DFT-r2SCAN predicts that orthorhombic Sr$_{2}$MgNpS$_{5}$ (Cmc2$_{1}$, #36) has a Np-projected spin moment magnitude from a calculation with spin-orbit coupling of 2.76 Bohr magnetons.

r2SCAN+U predicts that Pu2Cl5 (C2/c) has a Pu-projected spin moment magnitude from a calculation with spin-orbit coupling of 4.99 Bohr magnetons and a net spin magnetic moment including spin–orbit interaction of 10.72 μB per formula unit.

r2SCAN+U gives monoclinic TlMnO$_{3}$ (C2/c, #15) a Mn-projected spin moment magnitude from a calculation with spin-orbit coupling of 3.35 Bohr magnetons.

r2SCAN+U+rVV10 predicts that Pb2VCl6 (R-3) has a V-projected spin moment magnitude from a calculation with spin-orbit coupling of 2.44 Bohr magnetons.

DFT-r2SCAN predicts that cubic V$_{6}$SnSi (Pm$\bar{3}$, #200) has a V-projected spin moment magnitude from a calculation with spin-orbit coupling of 0.17 Bohr magnetons and a net spin magnetic moment including spin–orbit interaction of 1.39 μB per formula unit.

r2SCAN+U gives CuCoIrO6 (P-1) a Cu-projected spin moment magnitude from a calculation with spin-orbit coupling of 0.67 Bohr magnetons and an Ir-projected spin moment magnitude from a calculation with spin-orbit coupling of 0.48 Bohr magnetons.

r2SCAN+U gives trigonal FeTiIrO$_{6}$ (P$\bar{3}$1c, #163) a Fe-projected spin moment magnitude from a calculation with spin-orbit coupling of 3.97 Bohr magnetons, an Ir-projected spin moment magnitude from a calculation with spin-orbit coupling of 0.60 Bohr magnetons and a net spin magnetic moment including spin–orbit interaction of 3.22 μB per formula unit.

r2SCAN+rVV10 gives Rb2PaSnTe4 (P2/m) a Pa-projected spin moment magnitude from a calculation with spin-orbit coupling of 0.89 Bohr magnetons and a net spin magnetic moment including spin–orbit interaction of 0.94 μB per formula unit.

r2SCAN+U+rVV10 gives tetragonal K$_{2}$CoI$_{5}$ (I4mm, #107) a Co-projected spin moment magnitude from a calculation with spin-orbit coupling of 2.42 Bohr magnetons and a net spin magnetic moment including spin–orbit interaction of 2.07 μB per formula unit.

r2SCAN+U gives monoclinic Pb$_{2}$VO(SeO$_{3}$)$_{3}$ (P2$_{1}$/c, #14) a V-projected spin moment magnitude from a calculation with spin-orbit coupling of 0.74 Bohr magnetons and a net spin magnetic moment including spin–orbit interaction of 1.00 μB per formula unit.

DFT-r2SCAN gives Rb3NaIrO4 (C2/c) an Ir-projected spin moment magnitude from a calculation with spin-orbit coupling of 1.12 Bohr magnetons and an O-projected spin moment magnitude from a calculation with spin-orbit coupling of 0.27 Bohr magnetons.

r2SCAN+rVV10 gives F8 H2 Tl1 U1 (P-1) a U-projected spin moment magnitude from a calculation with spin-orbit coupling of 0.80 Bohr magnetons and a net spin magnetic moment including spin–orbit interaction of 0.94 μB per formula unit.

DFT-r2SCAN gives orthorhombic Na$_{3}$Cm$_{2}$(BO$_{3}$)$_{3}$ (Amm2, #38) an absolute local spin moment on curium including SOC of 6.27 Bohr magnetons.

DFT-r2SCAN gives monoclinic Ta$_{4}$V$_{2}$C$_{3}$S$_{3}$ (C2/c, #15) a V-projected spin moment magnitude from a calculation with spin-orbit coupling of 1.20 Bohr magnetons.

DFT-r2SCAN predicts that tetragonal RhPd$_{4}$Pt$_{4}$ (I4/mmm, #139) has a Rh-projected spin moment magnitude from a calculation with spin-orbit coupling of 0.85 Bohr magnetons, a Pd-projected spin moment magnitude from a calculation with spin-orbit coupling of 0.33 Bohr magnetons, a Pt-projected spin moment magnitude from a calculation with spin-orbit coupling of 0.32 Bohr magnetons and a net spin magnetic moment including spin–orbit interaction of 3.32 μB per formula unit.

DFT-r2SCAN predicts that monoclinic Rb$_{3}$La$_{2}$PuO$_{6}$ (C2/m, #12) has a Pu-projected spin moment magnitude from a calculation with spin-orbit coupling of 4.22 Bohr magnetons.

DFT-r2SCAN predicts that NiMnTe (F-43m) has a Ni-projected spin moment magnitude from a calculation with spin-orbit coupling of 0.53 Bohr magnetons, a Mn-projected spin moment magnitude from a calculation with spin-orbit coupling of 4.12 Bohr magnetons and a net spin magnetic moment including spin–orbit interaction of 4.99 μB per formula unit.

DFT-r2SCAN predicts that CsNp(SO4)2 (P21/c) has a Np-projected spin moment magnitude from a calculation with spin-orbit coupling of 3.44 Bohr magnetons and a net spin magnetic moment including spin–orbit interaction of 3.89 μB per formula unit.

r2SCAN+rVV10 gives monoclinic LiPbCeSe$_{3}$ (P2$_{1}$/m, #11) a Ce-projected spin moment magnitude from a calculation with spin-orbit coupling of 0.99 Bohr magnetons.

DFT-r2SCAN gives tetragonal NiPt$_{4}$ (I4/m, #87) a Ni-projected spin moment magnitude from a calculation with spin-orbit coupling of 1.01 Bohr magnetons, a Pt-projected spin moment magnitude from a calculation with spin-orbit coupling of 0.32 Bohr magnetons and a net spin magnetic moment including spin–orbit interaction of 2.17 μB per formula unit.

DFT-r2SCAN predicts that C3 Cr1 W1 Y2 (Cm) has a Cr-projected spin moment magnitude from a calculation with spin-orbit coupling of 0.87 Bohr magnetons and a net spin magnetic moment including spin–orbit interaction of 0.87 μB per formula unit.

DFT-r2SCAN predicts that tetragonal Zr$_{2}$Co$_{2}$Sn (P4/mbm, #127) has a Co-projected spin moment magnitude from a calculation with spin-orbit coupling of 1.44 Bohr magnetons.

r2SCAN+rVV10 gives trigonal LiTlPuBr$_{6}$ (P$\bar{3}$1c, #163) a Pu-projected spin moment magnitude from a calculation with spin-orbit coupling of 3.82 Bohr magnetons and a net spin magnetic moment including spin–orbit interaction of 3.86 μB per formula unit.

r2SCAN+U gives monoclinic Li$_{4}$MnHfO$_{6}$ (C2, #5) a Mn-projected spin moment magnitude from a calculation with spin-orbit coupling of 2.63 Bohr magnetons and a net spin magnetic moment including spin–orbit interaction of 3.00 μB per formula unit.